DFT results

GaIn₃P₃As (Pmm2), on the lattice of In3GaP3Sb by r2SCAN -> mean nearest-neighbour distance 2.527 Å, mean distance between the arsenic site and the 4 closest atoms 2.651 Å
SrPdCd4 (P-6m2), on the lattice of SrPdAg4 by r2SCAN -> mean nearest-neighbour distance 2.855 Å, average distance from the Cd site to its first coordination shell 2.809 Å
Sn₈AuAgIr₂ (I4/mmm), +6.75% shear strain between [001] and [100] by r2SCAN -> mean nearest-neighbour distance 2.766 Å, shortest bond length from Au to its first coordination sphere 2.826 Å, d_max from Au to its first coordination shell 2.935 Å
Hf₃Ge₃N₈ (R3̄m), +3% biaxial strain in the (11-20) plane, other dimensions held by r2SCAN -> mean nearest-neighbour distance 2.060 Å, shortest bond length from Hf to its first coordination sphere 2.035 Å, d_max from Hf to its first coordination shell 2.242 Å
BaSrSc2Se6 (Cm), on the lattice of BaSrSc2Te6 by r2SCAN -> mean nearest-neighbour distance 2.670 Å, average distance from the Se site to its first coordination shell 3.087 Å
titanium tin carbide (R3m), on the lattice of Ti2GaC by r2SCAN -> mean nearest-neighbour distance 2.278 Å, mean distance between the tin site and the 13 closest atoms 2.993 Å
Rb2Se (Fdd2), on the lattice of Cs2Se by r2SCAN -> mean nearest-neighbour distance 3.445 Å, mean distance between the rubidium site and the 8 closest atoms 3.820 Å
PbSiTeO6 (P312), on the lattice of PbGeTeO6 by r2SCAN -> mean nearest-neighbour distance 1.929 Å, mean distance between the silicon site and the 6 closest atoms 1.828 Å